Simulation summary

formula	space group	case	functional	remark	result
one F atom adsorbed on a monolayer of h-BN	-	-	transition-state theory on rev-vdW-DF2 with r2SCAN+rVV10's prefactor	the same calculation in r2SCAN+rVV10 missed its lab check on barriers	single-path hopping rate in the most favorable direction at 25 °C 190 s⁻¹; single-path hopping rate in the most favorable direction at 100 °C 33000 s⁻¹; single-path hopping rate in the most favorable direction at 250 °C 1.3e+07 s⁻¹; single-path hopping rate in the most favorable direction at 400 °C 3.4e+08 s⁻¹
hafnium-doped α-Ga2O3 (R-3c), 6.25% Ga-site substitution, 2.6×10²¹ cm⁻³	-	neutral dopants in a periodic supercell, undoped r2SCAN lattice parameters, without SOC	TASK on r2SCAN geometries	the same calculation in HSE06 missed its lab check	Fermi energy E_F above the valence-band maximum (VBM) 6.387 eV; optical (conductivity) effective mass of electrons 0.595 m_0; unscreened free-carrier plasma energy 2.45 eV
hexagonal La2O3	P-3m1	Va_O-Ge_La associate, q = +1, 4-fold coordinated O site, host O–La bond lengths 2.37–2.45 Å	DFT (r2SCAN)	-	q_Bader(O) for one atom 3.6 Å from the defect center -1.44 e; q_Bader(La) for one atom 3.8 Å from the defect center 2.11 e; mean Bader charge per atom for 4 La atoms lying 4.0 Å from the defect center 2.10 e; q_Bader(O) for one atom 4.4 Å from the defect center -1.41 e; q_Bader(La) for one atom 5.4 Å from the defect center 2.10 e; q_Bader(La) for one atom 5.5 Å from the defect center 2.09 e
Ta2AlC	P63/mmc	Bi migration by the vacancy mechanism, on Al's site, paired with a vacancy of Al	PBEsol on r2SCAN geometries	not checked against measurements; activation energies built on it missed their lab check	migration energy in the (001) plane 0.71 eV; highest transition-state energy among the impurity hops, referenced to the ground-state impurity–vacancy complex 0.50 eV